Within HSE06 on r2SCAN+rVV10 geometries, polar orthorhombic (Pca21) Hf0.5Zr0.5O2 with Be on 3.12% of the cation sites and compensating vacancies on 1.56% of the O sites ((111) film at +2% biaxial strain, one quasi-random Zr16Hf15BeO63 cell, uniform polarization reversal through the tetragonal structure) is found to have a calculated E_gap (at the transition state) of 5.60 eV.

Within HSE06 on r2SCAN+rVV10 geometries, polar orthorhombic (Pca21) HfO2 with Ca on 6.25% of the cation sites and compensating vacancies on 3.12% of the O sites ((001) film at 0% biaxial strain, one quasi-random Hf30Ca2O62 cell, uniform polarization reversal through the tetragonal structure) (remark: the tetragonal structure is distorted) is found to have a calculated E_gap (at the transition state) of 5.50 eV.

Within HSE06 on r2SCAN+rVV10 geometries, polar orthorhombic (Pca21) HfO2 with Ca on 3.12% of the cation sites, compensating vacancies on 1.56% of the O sites and uncompensated vacancies on 3.12% of the O sites (stress-free, one quasi-random Hf31CaO61 cell, lowest unconstrained path found for polarization reversal in 32 formula units) (remark: the saddle is unconfirmed) is found to have a calculated E_gap (at the transition state) of 2.39 eV.

Within GGA-PBEsol, Zn-Ge codoped zincblende AlN with 12.5% and 12.5% of the cations replaced, respectively (fully relaxed Al36Zn6Ge6N48 supercell, one special quasi-random structure) (remark: the same calculation in HSE06 missed its lab check) is found to have a calculated E_gap (counting any defect levels) of 2.23 eV.

La-substituted Pbca HfO2 (6.25% of cation sites) carrying both compensating (1.56%) and uncompensated (1.56%) vacancies on the O sublattice (fully relaxed Hf30La2O62 supercell, one special quasi-random structure) was studied in HSE06 on r2SCAN+rVV10 geometries (remark: not checked against measurements), where its calculated E_gap (counting any defect levels) equals 1.20 eV.

perovskite BaTiO3 with 1 K for Ba and 1 Nb for Ti per 8 formula units (one SQS supercell relaxed to zero stress, Cm symmetry) was studied in DD-PBE0 on r2SCAN+rVV10 geometries (remark: not checked against measurements), where its calculated E_gap equals 3.63 eV.

polar Pca2₁ ZrO2 with cation-site Y and anion-site H fractions of 6.25% and 3.12% respectively (no applied stress, one quasirandom Zr30Y2O62H2 supercell, single-domain homogeneous reversal, Pbcm-mediated, O crossing from one side of the cation planes to the other) was studied in HSE06 on r2SCAN+rVV10 geometries, where its calculated E_gap (at the transition state) equals 5.58 eV.

single layer PbGeS2 of SnS type (upper: Ge and S, lower: Pb and S) (polar input structure, geometry optimized) was studied in GGA-PBEsol (remark: not checked against measurements), where its calculated E_gap equals 1.24 eV.

polar orthorhombic (Pca21) ZrO2 with Sr on 3.12% of the cation sites and Ta on 6.25% of the cation sites (stress-free, one quasi-random Zr29Ta2SrO64 cell, uniform polarization reversal with the polar and spacer layers swapping roles) was studied in HSE06 on r2SCAN+rVV10 geometries, where its calculated E_gap (at the transition state) equals 5.50 eV.

Within r²SCAN, HfO2 in the orthorhombic Pbcn structure with 6.25% Gd on the cation sublattice and 1.56% charge-compensating vacancies on the O sublattice (-2% biaxial strain relative to the polar phase's (001) plane, lowest-energy orientation for this phase, one Hf30Gd2O63 SQS cell) (remark: not checked against measurements; 4f levels left out) is found to have a calculated E_gap (counting any defect levels) of 3.83 eV.

orthorhombic antipolar HfO2 (space group No. 61, Pbca) containing barium on 3.12% and molybdenum on 3.12% of its cation sites (fully relaxed Hf30BaMoO64 supercell, one special quasi-random structure) was studied in LDA (remark: not checked against measurements), where its calculated E_gap (counting any defect levels) equals 1.39 eV.

SrZrO3 (perovskite, 8 f.u. cell, 2 Sn in place of Zr) (single stress-free SQS cell, P21/m) was studied in GGA-PBEsol (remark: not checked against measurements), where its calculated E_gap equals 3.57 eV.

polar orthorhombic (Pca21) ZrO2 with Sc on 3.12% of the cation sites and Cl on 1.56% of the anion sites (stress-free, one quasi-random Zr31ScO63Cl cell, lowest unconstrained path found for polarization reversal in 32 formula units) was studied in HSE06 on r2SCAN+rVV10 geometries (remark: the saddle is unconfirmed), where its calculated E_gap (at the transition state) equals 5.55 eV.

TiO2 (rutile, 16 f.u.) with B-for-Ti substitution (×3) and interstitial B (×1) (most favorable arrangement found, P1 symmetry, no external stress) was studied in DD-PBE0 on r2SCAN+rVV10 geometries (remark: not checked against measurements; the rutile cell can't hold a distortion that may lower it), where its calculated E_gap equals 3.44 eV.

Within HSE06 on r2SCAN+rVV10 geometries, antipolar orthorhombic (Pbca) ZrO2 doped with 6.25 cat.% Mg, charge-compensated by oxygen vacancies on 3.12% of the O sites (-2% biaxial strain relative to the polar phase's (111) plane, lowest-energy orientation for this phase, one Zr30Mg2O62 SQS cell) (remark: not checked against measurements) is found to have a calculated E_gap (counting any defect levels) of 5.28 eV.

Within r2SCAN+rVV10, tetragonal (P42/nmc) ZrO2 doped with Sr on 3.12% of the cation sites, with compensating vacancies on 1.56% and uncompensated vacancies on 1.56% of the O sites (fully relaxed Zr31SrO62 supercell, one special quasi-random structure) (remark: not checked against measurements) is found to have a calculated E_gap (counting any defect levels) of 1.66 eV.

the polar Pca2₁ phase of HfO2 with 6.25 cat.% Y and 6.25 cat.% Ta (0% biaxial strain relative to the polar phase's (001) plane, lowest-energy orientation for this phase, one Hf28Y2Ta2O64 SQS cell) was studied in HSE06 on r2SCAN+rVV10 geometries (remark: not checked against measurements), where its calculated E_gap (counting any defect levels) equals 5.39 eV.

Lu-doped polar orthorhombic Hf0.5Zr0.5O2 (Pca2₁) with Lu on 6.25% of cation sites and charge-compensating vacancies on 1.56% of O sites (+2% biaxial strain relative to the polar phase's (001) plane, lowest-energy orientation for this phase, one Hf15Zr15Lu2O63 SQS cell) was studied in GGA-PBEsol (remark: not checked against measurements), where its calculated E_gap (counting any defect levels) equals 3.45 eV.

Within HSE06 on r2SCAN+rVV10 geometries, HfO2 in the orthorhombic Pbcn structure with 6.25% Sc on the cation sublattice and 1.56% charge-compensating vacancies on the O sublattice (+3% biaxial strain relative to the polar phase's (111) plane, lowest-energy orientation for this phase, one Hf30Sc2O63 SQS cell) (remark: not checked against measurements) is found to have a calculated E_gap (counting any defect levels) of 5.44 eV.

Within HSE06 on r2SCAN+rVV10 geometries, antipolar orthorhombic (Pbca) Hf0.5Zr0.5O2 doped with 6.25 cat.% Na, charge-compensated by oxygen vacancies on 4.69% of the O sites (fully relaxed Hf15Zr15Na2O61 supercell, one special quasi-random structure) (remark: not checked against measurements) is found to have a calculated E_gap (counting any defect levels) of 5.35 eV.

polar Pca2₁ HfO2 with cation-site Sc and anion-site H fractions of 3.12% and 1.56% respectively (zero external stress, single Hf31ScO63H SQS cell, concerted ferroelectric switching via tetragonal geometry) was studied in HSE06 on r2SCAN+rVV10 geometries, where its calculated E_gap (at the transition state) equals 6.11 eV.

Sr/Si co-doped rocksalt GaN with 4.17% Sr and 4.17% Si on the cation sites (fully relaxed Ga44Sr2Si2N48 supercell, one special quasi-random structure) was studied in HSE06 on r2SCAN+rVV10 geometries (remark: this method missed its lab check), where its calculated E_gap (counting any defect levels) equals 1.63 eV.

layered hexagonal AlN doped with 25 cat% Dy, held flat (fully relaxed Al36Dy12N48 supercell, one special quasi-random structure) was studied in HSE06 on r2SCAN+rVV10 geometries (remark: this method missed its lab check; 4f levels left out), where its calculated E_gap (counting any defect levels) equals 2.59 eV.

Within r2SCAN+rVV10, (Mg, W) co-doped layered hexagonal AlN with 25% Mg and 8.33% W on the cation sites, layers held flat (fully relaxed Al32Mg12W4N48 supercell, one special quasi-random structure) (remark: the same calculation in HSE06 missed its lab check; a structure has almost no gap, so the k-mesh may be too coarse) is found to have a calculated E_gap (counting any defect levels) of 0.01 eV.

Within HSE06, Mg/W co-doped tetragonal Hf0.5Zr0.5O2 (P42/nmc) with 6.25% Mg and 6.25% W on the cation sites (fully relaxed Hf14Zr14Mg2W2O64 supercell, one special quasi-random structure) (remark: not checked against measurements; the tetragonal cell is distorted, and is tetragonal only on average) is found to have a calculated E_gap (counting any defect levels) of 4.59 eV.

wurtzite AlN with Ca on 16.7% of the cation sites and Si on 16.7% of the cation sites ((0001) film at -2% biaxial strain, one quasi-random Al32Ca8Si8N48 cell, uniform polarization reversal through the layered hexagonal structure) was studied in HSE06 on r2SCAN+rVV10 geometries, where its calculated E_gap (at the transition state) equals 2.41 eV.

layered hexagonal Al0.75Sc0.25N, held flat, with Zr substituted on 6.25% of cation sites and 2.08% of cation sites left vacant for charge compensation (epitaxial constraint: wurtzite-phase (0001), biaxial strain -2%, single quasirandom configuration, Al32Sc12Zr3N48) was studied in LDA (remark: the same calculation in HSE06 missed its lab check), where its calculated E_gap (counting any defect levels) equals 1.48 eV.

Within r²SCAN, wurtzite-type AlN with magnesium substituted on 16.7% and hafnium on 16.7% of the cation sites ((0001) film, +3% biaxial strain, one Al32Mg8Hf8N48 SQS) (remark: the same calculation in HSE06 missed its lab check) is found to have a calculated E_gap (counting any defect levels) of 2.42 eV.

the SMoSe/SeMoS bilayer of Janus MoSSe in the AbA BcB configuration (biaxially strained by -4%, stacking written from the bottom layer up, anion sites capitalized) was studied in rev-vdW-DF2 with spin-orbit coupling (remark: not checked against measurements), where its calculated E_gap equals 1.15 eV.

wurtzite-type GaN with lithium substituted on 2.08% and titanium on 4.17% of the cation sites (zero stress, single Ga45Ti2LiN48 SQS, lowest-energy unconstrained switching path found, 48 f.u. reversed) was studied in HSE06 on r2SCAN+rVV10 geometries, where its calculated E_gap (at the transition state) equals 2.94 eV.

Within r²SCAN, Sr/Hf co-doped rocksalt AlN with 8.33% Sr and 8.33% Hf on the cation sites (fully relaxed Al40Sr4Hf4N48 supercell, one special quasi-random structure) (remark: the same calculation in HSE06 missed its lab check) is found to have a calculated E_gap (counting any defect levels) of 2.88 eV.

antipolar orthorhombic (Pbca) HfO2 with Se on 1.56% of the anion sites (relaxed lattice, Hf32O63Se simulation cell) was studied in HSE06 on r2SCAN+rVV10 geometries (remark: not checked against measurements), where its calculated E_gap (counting any defect levels) equals 4.44 eV.